Formula & Space group & Case & Theory & Harmonic zero-point energy with H less that with D [meV] \\
\hline
diamond cubic Si & Fd-3m & Au on Si's site next to interstitial H, charge +1, C1 symmetry, atom: the defect's H, with 1 Si and 1 Au as neighbours & r2SCAN & 55 \\